* TlIn2N3O6 [C2]: HSE06 hybrid DFT (remark: doubtful) orientationally averaged effective hole mass (harmonic average) 1.111 mₑ
* CaMnCl6 [C2]: HISS orientationally averaged effective hole mass (harmonic average) 1.269 mₑ, largest single-site spin moment (m_max) 3.368 μ_B
* PbCl3 [Fm-3m]: HSEsol orientationally averaged effective hole mass (harmonic average) 0.516 mₑ
* RbKCu2H4 [F-43m]: MN12-L orientationally averaged effective hole mass (harmonic average) 0.754 mₑ
* Ba2Sr2O3 [Cmm2]: N12 (remark: doubtful: the gap is so narrow that the bands may be inverted) orientationally averaged effective hole mass (harmonic average) 0.940 mₑ
* GaSF [Pnnm]: r2SCAN meta-GGA orientationally averaged effective hole mass (harmonic average) 1.255 mₑ
* Y2VAsO8 [I-4m2]: EV93 (remark: doubtful) orientationally averaged effective hole mass (harmonic average) 4.218 mₑ
* BeHgS2 [I-42d]: TASK orientationally averaged effective hole mass (harmonic average) 0.635 mₑ
* Cd6S5Se [C222]: r2SCAN meta-GGA orientationally averaged effective hole mass (harmonic average) 0.331 mₑ, G_Hill 16.72 GPa, E_VRH 45.83 GPa, ν_VRH 0.370, longitudinal sound speed in the polycrystalline material 4.080 km s⁻¹, polycrystalline transverse sound velocity 1.852 km s⁻¹
* HfSn2S6 [C2/m]: r2SCAN meta-GGA orientationally averaged effective hole mass (harmonic average) 0.755 mₑ
* HfSSe [C2/m], two-dimensional structure, 1 monolayer: rVV10 orientationally averaged effective hole mass (harmonic average) 0.191 mₑ
* bismuth selenoiodide (BiSeI) [P21/m]: TASK orientationally averaged effective hole mass (harmonic average) 1.647 mₑ
* CsLiTiF6 [P312]: MS-B86bl orientationally averaged effective hole mass (harmonic average) 2.816 mₑ
* Rb5AuO2Te [P4/mmm]: r2SCAN meta-GGA (remark: doubtful) orientationally averaged effective hole mass (harmonic average) 2.216 mₑ
* monocalcium aluminate (CaAl2O4) [P21/m]: mBJ orientationally averaged effective hole mass (harmonic average) 1.327 mₑ, median optical excitation energy 14.51 eV
* Na2ZrCl6 [R-3], sheet, 3 layers: DFT-LDA orientationally averaged effective hole mass (harmonic average) 6.293 mₑ
* Mg3S2Se [Cm]: r2SCAN meta-GGA orientationally averaged effective hole mass (harmonic average) 0.707 mₑ
* K2TlFeO4 [I-4]: r2SCAN meta-GGA (remark: not the ground state) orientationally averaged effective hole mass (harmonic average) 0.756 mₑ, elastic constant C11 113.7 GPa, elastic constant C12 40.60 GPa, elastic constant C13 41.43 GPa, elastic constant C33 40.48 GPa, elastic constant C44 22.47 GPa
* KInSe [Cmcm]: r2SCAN meta-GGA (remark: doubtful: the gap is so narrow that the bands may be inverted) orientationally averaged effective hole mass (harmonic average) 0.065 mₑ
* Ge2TiSiO8 [Pmmm]: r2SCAN meta-GGA orientationally averaged effective hole mass (harmonic average) 1.539 mₑ, GeSiO4–GeTiO4 mixing energy (Pmmm endmembers as reference) 14.27 meV/atom
* CaHfIrGa [F-43m]: vdW-DF orientationally averaged effective hole mass (harmonic average) 0.543 mₑ
* ordered FeGe4As1.5P2.5 [P1]: r2SCAN meta-GGA orientationally averaged effective hole mass (harmonic average) 2.258 mₑ, median optical excitation energy 3.517 eV
* MgSn4ZnO6 [Cm], sheet, 2 layers: rVV10 orientationally averaged effective hole mass (harmonic average) 2.628 mₑ
* SnZnSe2 [P63mc]: r2SCAN-L orientationally averaged effective hole mass (harmonic average) 0.441 mₑ
* ordered SnS1.5Se0.5 [Cm], two-dimensional structure, number of layers: 2: DFT-LDA orientationally averaged effective hole mass (harmonic average) 0.436 mₑ
* PbSrHfS4 [Cmmm]: HISS (remark: doubtful) orientationally averaged effective hole mass (harmonic average) 0.899 mₑ
* ordered Na0.25Li0.75N3 [C2/m]: HSE06 hybrid DFT orientationally averaged effective hole mass (harmonic average) 1.858 mₑ
* ordered MgTa2Se1.5S2.5 [Pm]: r2SCAN meta-GGA orientationally averaged effective hole mass (harmonic average) 0.557 mₑ, G_Hill 57.76 GPa, E_VRH 143.1 GPa, MgTa2S4–MgTa2Se4 mixing energy (Pnnm endmembers as reference) 8.755 meV/atom, ν_VRH 0.239, longitudinal sound speed in the polycrystalline material 4.798 km s⁻¹
* Y3NbO7 [C2221]: DFT-LDA orientationally averaged effective hole mass (harmonic average) 1.764 mₑ
* W3TeO12 [R-3]: r2SCAN meta-GGA orientationally averaged effective hole mass (harmonic average) 5.768 mₑ, median optical excitation energy 4.824 eV, TeO3–WO3 mixing energy (R-3c endmembers as reference) -1.585 meV/atom
* PbCu2O2 [I41/amd]: SG4 (remark: doubtful) orientationally averaged effective hole mass (harmonic average) 0.914 mₑ
* AsSeCl [C2/m], two-dimensional structure, 1 monolayer: rVV10 orientationally averaged effective hole mass (harmonic average) 0.707 mₑ